orthorhombic Ru3Zn (#44); MACE-MPA-0 (machine-learned potential); modulus of rigidity (Hill average) 80.49 GPa; VRH-averaged elastic modulus E 214.2 GPa; ν (Hill average) 0.330; polycrystalline P-wave velocity 5.386 km s⁻¹; speed of sound (shear waves, polycrystal) 2.711 km s⁻¹; Debye temperature from elastic constants 375.8 K
tetragonal Ba2Ag2ZnO2S2 (#139); SevenNet-0+D3(BJ) (machine-learned potential); modulus of rigidity (Hill average) 30.12 GPa; VRH-averaged elastic modulus E 78.54 GPa; C11 118.8 GPa; C12 73.79 GPa; C13 46.87 GPa; C33 68.97 GPa
trigonal ScGaWO6 (#163); DFT-r2SCAN; modulus of rigidity (Hill average) 85.59 GPa; VRH-averaged elastic modulus E 222.2 GPa; C11 338.2 GPa; C12 161.3 GPa; C13 120.6 GPa
PtAg2CuSn2 (Immm); SevenNet-l3i5 (machine-learned potential); modulus of rigidity (Hill average) 11.29 GPa; VRH-averaged elastic modulus E 32.27 GPa; ν (Hill average) 0.430; polycrystalline P-wave velocity 2.999 km s⁻¹; speed of sound (shear waves, polycrystal) 1.053 km s⁻¹; Debye temperature from elastic constants 132.7 K
tetragonal Hg4SSe2Te (#115); Stillinger-Weber (force field); modulus of rigidity (Hill average) 17.46 GPa; VRH-averaged elastic modulus E 47.03 GPa; C11 73.08 GPa; C12 35.25 GPa; C13 43.57 GPa; C33 70.61 GPa
rhombohedral SiSb3 (#166); PET-MAD-S 1.6 (machine-learned potential); modulus of rigidity (Hill average) 10.61 GPa; VRH-averaged elastic modulus E 28.59 GPa; C11 90.58 GPa; C12 31.18 GPa; C13 18.81 GPa; C33 25.21 GPa
monoclinic Sb2RuTiO6 (#12); MACE-MPA-0 (machine-learned potential); modulus of rigidity (Hill average) 34.36 GPa; VRH-averaged elastic modulus E 93.70 GPa; ν (Hill average) 0.364; polycrystalline P-wave velocity 5.081 km s⁻¹; speed of sound (shear waves, polycrystal) 2.352 km s⁻¹; Debye temperature from elastic constants 334.9 K
tetragonal V4TaC5 (#87); PET-OMat-S (machine-learned potential); modulus of rigidity (Hill average) 191.0 GPa; VRH-averaged elastic modulus E 465.8 GPa; C11 558.7 GPa; C12 142.1 GPa; C13 124.7 GPa; C33 589.5 GPa
trigonal InGa3Al4Se8 (#156); MACE-MPA-0+D3(BJ) (machine-learned potential); modulus of rigidity (Hill average) 18.82 GPa; VRH-averaged elastic modulus E 47.61 GPa; C11 77.14 GPa; C12 26.26 GPa; C13 15.39 GPa; C33 47.56 GPa
Ti (Fm-3m); EAM (force field); modulus of rigidity (Hill average) 34.04 GPa; VRH-averaged elastic modulus E 91.57 GPa; C11 119.9 GPa; C12 87.86 GPa; C44 56.01 GPa; ν (Hill average) 0.345; vs expt.: Ti (P63/mmc): shear modulus 44.8 GPa (99.0% Ti), Young's modulus 115.7 GPa (isotropic); Ti (hcp, P63/mmc): Poisson's ratio 0.34
tetragonal Zr3Co2Cu (#123); EAM (force field); modulus of rigidity (Hill average) 43.31 GPa; VRH-averaged elastic modulus E 116.6 GPa; C11 151.9 GPa; C12 113.1 GPa; C13 113.1 GPa; C33 151.1 GPa
V4Pd (Fmmm); MEAM (force field); modulus of rigidity (Hill average) 49.32 GPa; VRH-averaged elastic modulus E 134.9 GPa; ν (Hill average) 0.368; polycrystalline P-wave velocity 5.682 km s⁻¹; speed of sound (shear waves, polycrystal) 2.600 km s⁻¹; Debye temperature from elastic constants 360.9 K